[LAK on r2SCAN geometries] low-density amorphous InGaZnO₄ (5.24 g/cm³), O atom (bonded to 3 In and 1 Ga; 2.83 Å from the defect) at interstitial H (charge +1; as a hydroxyl; nearest metals Zn at 2.5 Å, Zn at 2.5 Å, In at 2.8 Å, In at 2.8 Å and Ga at 2.9 Å) (remark: such values missed their lab check; a learned potential made the glass; includes a lasting rearrangement of the glass): oxygen-17 quadrupolar coupling C_Q = -1.41 MHz